crystal	case	functional	remark	BE(Mo 3d5/2) relative to the Fermi edge with single-line experimental calibration [eV]	E_B(Mo 3d5/2) − E_B(substrate Mo 3d5/2) [eV]
Mo(110)-(2×1) with 0.5 ML of O in threefold hollow sites	surface Mo atom (bonded to 2 O and 10 Mo, and to O of the adsorbate; 1.1 Å below the adsorbate-free surface's top heavy atom) beside intact adsorbed CoCp(CO)2, θ = 0.89 nm⁻²	RPBE ΔSCF on r2SCAN+rVV10 geometries	its lab check passed, but had no case like this	228.30	0.41